First-principles data

Q: What does DFT-r2SCAN give for NaTaSe$_2$ (P$\bar{6}$m2)?
A: The enthalpy of formation is -1.06 eV/atom.

Task: estimate the DFT-r2SCAN result for Cu$_2$GaBS$_4$ (I$\bar{4}$).
Answer: enthalpy of formation -0.58 eV/atom

Task: estimate the DFT-r2SCAN result for RbAgAsCl$_6$ (C2).
Answer: enthalpy of formation -1.00 eV/atom

Q: What does SevenNet-l3i5 (machine-learned potential) give for RbCrS$_2$ (R3m)?
A: The enthalpy of formation is -0.90 eV/atom.

Q: What does vdW-DF2 give for MgBiSbF8 (Cm)?
A: The enthalpy of formation is -2.95 eV/atom.

Q: What does DFT-PBEsol give for Na$_2$SrMgBi$_2$ (P$\bar{4}$m2)?
A: The enthalpy of formation is -0.45 eV/atom.

Q: What does r²SCAN+rVV10 give for Zr$_2$Ge (I4/mcm)?
A: The enthalpy of formation is -0.84 eV/atom.

Task: estimate the DFT (LDA) result for AgCdHgGaTe$_4$ (I$\bar{4}$).
Answer: enthalpy of formation -0.24 eV/atom

Q: What does DFT-HSE06 give for ZrPdSn (F-43m) (remark: doubtful: it includes the strain energy of another functional's geometry)?
A: The enthalpy of formation is -0.97 eV/atom.

Task: estimate the DFT (LDA) result for Ga8P7As (F-43m) (remark: doubtful: it includes the strain energy of another functional's geometry).
Answer: enthalpy of formation -0.41 eV/atom

Task: estimate the r²SCAN+D3(BJ) result for WReSe$_3$Te (P3m1).
Answer: enthalpy of formation -0.28 eV/atom

Q: What does DFT (LDA) give for InGa$_3$AsSb$_3$ (P3m1) (remark: doubtful: it includes the strain energy of another functional's geometry)?
A: The enthalpy of formation is -0.11 eV/atom.

Task: estimate the SevenNet-l3i5 (machine-learned potential) result for LaY5Cl6 (Cm) (remark: doubtful: it includes the strain energy of another functional's geometry).
Answer: enthalpy of formation -1.50 eV/atom

Q: What does DFT-HSE06 give for In3Al4P4As3 (R3m)?
A: The enthalpy of formation is -0.50 eV/atom.

Task: estimate the DFT-r2SCAN result for TiW$_2$TaSi$_4$ (Pmm2).
Answer: enthalpy of formation -0.19 eV/atom

Task: estimate the PET-OMat-S (machine-learned potential) result for Ge$_3$Pb$_3$C$_2$ (Pmm2).
Answer: enthalpy of formation 0.56 eV/atom